First-principles data

## BaTaSbO6 in P-31c
r2SCAN results
electron density of states mass: 1.7 m_e
effective density of conduction states at 300 K: 5.6e+19 per cm³
distance to the next conduction band: 0.00 eV
hole mass: 2.8 m_e
hole density of states mass: 2.7 m_e
effective density of valence states at 300 K: 1.1e+20 per cm³